First-principles data

interstitial Au in amorphous SiO2, defect charge -1, energetically preferred site of each cell, arithmetic mean over cells by DFT-r2SCAN (remark: this method missed its lab check; a learned potential made the glass) → nearest-neighbor distance of Au 2.35 angstrom
aqueous Ge-Si scission with OH⁻ as the etching species (GeH2(SiH3)-SiH3 cluster for SiGe), direct mechanism with no adduct intermediate, 2 additional explicit waters, etchant concentration 1 mol/L by B3LYP-D4/C-PCM (remark: this method missed its lab check; ωB97M-V's barriers for Ge and SiGe are far above those from measured etch rates) → increase in Gibbs energy at 25 °C across the pair of points setting the barrier in ωB97M-V 104.2 kJ/mol
gaseous Sn(NH2), name: amidotin by binary-encounter-Bethe (BEB) theory on Hartree-Fock orbitals with an ωB97M-V threshold (remark: this method missed its lab check) → peak value of the total electron ionisation cross-section Q_ion 7.54 Å²
bare Nb(110), ordered monolayer of the carboxylic acid C11H5F17O2 (R-COOH → RCOO* + ½ H2, R = 1H,1H,2H,2H-perfluorodecyl), 3.72 molecules per nm², 2 per cell by optB88-vdW on rev-vdW-DF2 geometries (remark: not checked against measurements; noisy by about 0.05 eV) → work function Φ of the uncoated substrate 4.70 eV
reaction IrO(MeCp)* → IrO* + (MeCp)* on Ir(100) by harmonic transition-state theory on optB88-vdW//rev-vdW-DF2 (remark: the same calculation in rev-vdW-DF2 missed its lab check on barriers) → base-10 logarithm of the per-site reverse rate constant in s⁻¹ at 300 °C and unit coverages -1.3
cubic GaP, Ir_Ga defect, spin state with total moment 3 μB for defect charge -1 and 2 μB for defect charge -2 by DD-r2SCAN (remark: the spin is unsure; such values missed their lab check) → E_em for electron capture at q = -1 (vertical, if radiative) 0.28 eV, vertical defect-to-conduction-band transition energy, initial charge -2 0.69 eV, E_em for hole capture at q = -2 (vertical, if radiative) 1.67 eV, Franck-Condon photoionization energy for hole release from charge -1 2.07 eV
amorphous 3:2:1 indium-gallium-zinc oxide, In atom (bonded to 5 O; to 6 O without the defect; 2.74 Å from the defect) at an O vacancy (charge 0; the missing O was bonded to 2 In, 1 Ga and 1 Zn; nearest metals Zn at 1.5 Å, Ga at 1.7 Å, In at 2.2 Å, In at 2.7 Å and In at 3.2 Å) by LAK on r2SCAN geometries (remark: such values missed their lab check, which had only other elements; a learned potential made the glass; the sign means little, as η is near 1) → ¹¹⁵In quadrupole coupling C_Q (eQV_zz/h) 188 MHz
scission of surface-bound Al(CH3)3 into surface-bound Al(CH3)2 and CH3 on Mo(110) predosed with I to 5.3 atoms/nm², in-plane cell area 1.12 nm² by harmonic transition-state theory on optB88-vdW//rev-vdW-DF2 (remark: the same calculation in rev-vdW-DF2 missed its lab check on clean surfaces' barriers; getting through the layer probably has a higher barrier; DFT didn't follow the whole path; may be too fast, as any rise to the separated fragments isn't counted) → log10(k_f/s⁻¹) at 200 °C 6.2, log10(k_f/s⁻¹) at 300 °C 6.7, log10(k_f/s⁻¹) at 400 °C 7.1, log10 of the reactive sticking probability at 300 °C, assuming no blocking by the layer -5.1
Y/Mo co-doped orthorhombic Pbcn HfO2 with 12.5% Y and 6.25% Mo on the cation sites, zero stress, one Hf26Y4Mo2O64 special quasirandom structure (SQS) by r2SCAN+rVV10 (remark: not checked against measurements) → smallest of the three pseudocubic lattice parameters 4.956 angstrom, second-longest pseudocubic lattice parameter 5.207 angstrom, longest pseudocubic lattice parameter 5.710 angstrom
ZrSiO4 in I41/amd, Al on Si's site next to Al on Si's site, charge -1, spin 1/2, about Cs symmetry, nucleus: Al with 4 O at 1.70 to 1.81 Å, part of the defect, 1.81 Å from the atom with the most spin by PBEsol on HSE06 geometries (remark: this charge is never the stable one; the sign means little, as η is near 1) → ²⁷Al quadrupolar coupling constant 10.8 MHz
amorphous In-Zn oxide (In:Zn = 5:1), In atom (bonded to 5 O; to 6 O without the defect; 2.36 Å from the defect) at an O vacancy holding two H (charge 0; as two H on metals; the missing O was bonded to 3 In; nearest metals In at 1.8 Å, In at 2.3 Å, In at 2.4 Å, In at 3.1 Å and In at 3.3 Å) by DFT-r2SCAN (remark: not checked against measurements; a learned potential made the glass; with the core hole its sign may differ) → In 1s binding energy shift in the initial-state approximation, relative to the In mean in the pristine film 0.56 eV, initial-state chemical shift of the In 1s XPS binding energy from the same atom's defect-free value 0.12 eV
AlV2C in P63/mmc, No. 194, Mo_i defect by DFT-r2SCAN (remark: not checked against measurements; it pushes an atom of Al off its site) → E_sol(Mo) vs. bulk Mo 4.53 eV
bare θ-TaN(0001), ending in Ta, F atom (in F4Mo; bonded to Mo, and to Ta of the surface; one of 2 alike) of reacted MoF6 (split into F4Mo (on Ta) and 2 × F (on Ta)), coverage 1.12 per nm² by r2SCAN+rVV10 (remark: the surface is metastable, as it has a lower form; other products may be lower) → interatomic distance between bonded F and Mo atoms 2.05 angstrom, r(F_ads–Ta_surf) 2.05 angstrom, vertical distance above the highest heavy atom of the adsorbate-free surface 2.1 angstrom
periclase (MgO), Na_Mg-Ga_Mg complex, charge 0, atom: Na with 6 O at 2.20 to 2.22 Å, part of the defect by DFT-r2SCAN → net Bader charge on Na in the ground state 0.82 e
amorphous 1:2:1 indium-gallium-zinc oxide, In atom (bonded to 6 O; 3.04 Å from the defect) at interstitial H (charge +1; as a hydroxyl; nearest metals Ga at 2.3 Å, Ga at 2.6 Å, In at 2.7 Å, Ga at 2.8 Å and In at 3.0 Å) by HSE06 on r2SCAN geometries (remark: such values missed their lab check, which had only other elements; a learned potential made the glass) → ¹¹⁵In quadrupole coupling C_Q (eQV_zz/h) -188 MHz
the reaction SiCl3N(CH3)2* → SiCl2N(CH3)2* + Cl* on Ni/Si-terminated NiSi(010) (axes b < a < c) by harmonic transition-state theory on RPBE//rev-vdW-DF2 → base-10 logarithm of the per-site reverse rate constant in s⁻¹ at 300 °C and unit coverages -2.6, common logarithm of the reaction probability per molecule striking the surface from the gas at 300 °C -17.2
amorphous In-Ga-Zn oxide (In:Ga:Zn = 1:3:2), O atom (bonded to 2 In and 2 Zn; 2.60 Å from the defect) at interstitial H (charge +1; as a hydroxyl; nearest metals Ga at 2.4 Å, In at 2.5 Å, In at 2.5 Å, Zn at 2.7 Å and Ga at 2.9 Å) by HSE06 on r2SCAN geometries (remark: such values missed their lab check; a learned potential made the glass) → ¹⁷O C_Q 2.24 MHz
SnS-type PbSnSSe monolayer with Sn and S on top and Pb and Se on the bottom, uniform polarization reversal at fixed lattice by HSE06 on r2SCAN+rVV10 geometries (remark: not checked against measurements; not at this method's own saddle) → switching energy barrier 62.98 meV per 4-atom cell
hydroxylated monoclinic HfO2(001), with 7.6 bridging OH per nm², then modified (OH replaced by Cl: 5.7 per nm²), recoil ejection of HfCl from the surface, Hf at z_top − 2.52 Å (z_top = highest atom), HfCl kicked as one unit along the outward normal with its shared ligands, bonded to the surface via 4 Hf-O, 1 Hf-Cl and 1 Cl-Hf, A = 1.06 nm², T = 0 K, 13.77 eV recoil, single trajectory, fragment = kicked atoms + ligands that went with them − any that came off by r2SCAN molecular dynamics (remark: may be off, as the trajectory didn't conserve energy well) → Δz_frag at t = 247.3 fs 3.50 angstrom, Δz_frag at t = 414.84 fs 4.00 angstrom, Δz_frag at t = 575.34 fs 4.50 angstrom
bare α-Al2O3(0001), band of the symmetric N-C stretch of CH3 bonded to N (the lower in wavenumber of 2 such; one mode per cell) at the reacting site after the step SiMe2(NMe2)2 → SiMe2(NMe2)* + NMe2*, 1.4 nm² cell by rev-vdW-DF2 (remark: such values missed their lab check in r2SCAN+rVV10; other bonds also changed, which the equation doesn't show; the product may have lower forms) → vibrational frequency in the harmonic approximation 887 cm-1
the reaction SiFN(CH3)2* → SiN(CH3)2* + F* on Co/Si-terminated CoSi2(110) by harmonic transition-state theory on optB88-vdW//rev-vdW-DF2 (remark: the same calculation in rev-vdW-DF2 missed its lab check on barriers; the surface itself rearranges) → log10(k_f/s⁻¹) at 200 °C 6.4, log10(k_f/s⁻¹) at 300 °C 7.9, log10(k_f/s⁻¹) at 400 °C 8.9
indium zinc oxide (amorphous, 1 In per 1 Zn), In atom (bonded to 4 O; to 5 O without the defect; 2.17 Å from the defect) at an O vacancy (charge +2; the missing O was bonded to 1 In and 2 Zn; nearest metals Zn at 2.0 Å, Zn at 2.1 Å, In at 2.2 Å, Zn at 3.4 Å and Zn at 3.6 Å) by HSE06 on r2SCAN geometries (remark: such values missed their lab check, which had only other elements; a learned potential made the glass) → ¹¹⁵In quadrupole coupling C_Q (eQV_zz/h) 316 MHz
reaction Si2Cl6* → 2 SiCl3* on Si-terminated IrSi(011) (axes b < a < c) precovered with 19.1 Ir per nm², in-plane cell area 1.57 nm² by harmonic transition-state theory on r2SCAN+rVV10//rev-vdW-DF2 (remark: the same calculation in rev-vdW-DF2 missed its lab check on clean surfaces' barriers; the surface itself rearranges; DFT didn't follow the whole path; the saddle is mainly another motion than the bond's breaking; may be too fast, as any rise to the separated fragments isn't counted) → log10(k_f/s⁻¹) at 200 °C 5.2, log10(k_f/s⁻¹) at 300 °C 6.4, log10(k_f/s⁻¹) at 400 °C 7.3
oxygen vacancy with added chlorine near the interface between HfO2 and (001) silicon, 0.3 Å into the amorphous HfO2 from interface 1, the upper (001) face of silicon against HfO2 by HISS (remark: one site in one model; one charge is only metastable; the defect moves or rebonds away from this site; includes a wider rearrangement of the stack; the same calculation in HSE06 missed its lab check) → thermodynamic transition level ε(+1/-1) relative to the Si valence band maximum 1.58 eV
isolated Ru adatom at a close-packed step edge of Pt(100) by RPBE (remark: the same calculation in r2SCAN+rVV10 missed its lab check on metal adatoms) → step-foot adsorption energy, E_ads = E(slab+atom) − E(slab) − E(atom) -4.947 eV
Sn4 cluster adsorbed on Si(111) with 1 ML H (H to top Si atom ratio of 1:1), most favorable adsorption geometry found, cluster unreacted with the surface by rev-vdW-DF2 (remark: the same calculation in r2SCAN+rVV10 missed its lab check; the intact adatom is only metastable; rests on an intact structure that is metastable against reacting with the surface; the flat form isn't level) → energy gain per atom on clustering of isolated adatoms (positive if clustering is favorable) 1.64 eV, adatom detachment energy (one atom, final state an isolated adatom) 2.54 eV
polar orthorhombic (Pca21) Hf0.5Zr0.5O2 with Ho on 6.25% of the cation sites and compensating vacancies on 1.56% of the O sites, stress-free, one quasi-random Hf15Zr15Ho2O63 cell, lowest unconstrained path found for polarization reversal in 32 formula units by HSE06 on r2SCAN+rVV10 geometries (remark: not checked against measurements) → transition-state energy for polarization switching, relative to the initial polar state 39.4 meV per formula unit
F/NH-terminated β-Si3N4(0001) (6.0 F/nm², 6.0 NH/nm²), etch step (*N)SiF3 + H(g) → *N• + SiHF3(g) (H• breaking the last Si-N back bond, from the Si side; once the site has reacted with 2 HF), simulation cell of 1.50 nm² by rev-vdW-DF2//r2SCAN+rVV10 (remark: not checked against measurements) → adsorption energy of the pre-reaction complex (negative if exothermic) -0.07 eV, energy of the separated products relative to the separated reactants 0.43 eV, energy of reaction from infinitely separated reactants to surface-bound products prior to desorption 0.07 eV, desorption energy of the gas-phase product 0.36 eV
a free-standing (101) film of 6 cation layers cut from tetragonal (P42/nmc) Hf0.5Zr0.5O2, indexed on a 3.6 × 3.6 × 5.2 Å cell, Hf and Zr in alternate planes, bare, doped with 2 Ga for Hf and 1 O vacancy per 45 Å² cell, dopants in the second cation layer by r2SCAN+rVV10 (remark: not checked against measurements; the doped film is only metastable; the k-mesh can miss a band edge) → ionisation potential of the dopant-side surface 6.33 eV, IP (far surface) 7.14 eV, dopant-side electron affinity 2.68 eV, EA (far face) 3.50 eV, calculated energy gap (counting any surface states) 3.6 eV
Rh3 cluster adsorbed on clean IrO2(110), most favorable adsorption geometry found, cluster unreacted with the surface by DFT-PBEsol (remark: the same calculation in r2SCAN+rVV10 missed its lab check; may include a change of the surface itself; a much lower form may have been missed; the heaped form may be barely stable, or a saddle; the thin slab distorts) → energy gain per atom on clustering of isolated adatoms (positive if clustering is favorable) 0.75 eV, adatom detachment energy (one atom, final state an isolated adatom) 0.78 eV, formation energy per metal atom (reference: bulk metal) 1.65 eV, per-atom atomization energy of the supported cluster, to free atoms and the bare surface 5.03 eV
amorphous In-Ga oxide (In:Ga = 1:1), O atom (bonded to 1 In and 2 Ga; 2.56 Å from the defect) at interstitial H (charge -1; as H on metal; nearest metals Ga at 1.8 Å, In at 2.1 Å, In at 2.3 Å, In at 3.0 Å and Ga at 3.3 Å) by HSE06 on r2SCAN geometries (remark: such values missed their lab check; a learned potential made the glass; usually not the lowest form at this charge) → ¹⁷O C_Q 4.34 MHz
ZrHfO4 in Pc, No. 7, W_Hf-Mg_Hf complex, polar orthorhombic phase, Hf and Zr in alternate (001) planes, charge -1, spin 1/2, about C1 symmetry, nucleus: Mg with 6 O at 2.07 to 2.26 Å, part of the defect, 3.64 Å from the atom with the most spin by r2SCAN on HSE06 geometries (remark: the isotropic part lacks core polarization) → ²⁵Mg isotropic hyperfine coupling constant 0.00 MHz, anisotropic ²⁵Mg hyperfine coupling constant b (A∥ = a + 2b) -0.09 MHz